Calculations on Al1 Ca2 Ga1 O5 (Cm, no. 8) with MN15 (remark: doubtful: it includes the strain energy of another functional's geometry) yield a mixing enthalpy with respect to Fmmm Ca2Al2O5 and Fmmm Ca2Ga2O5 of 0.259 meV/atom.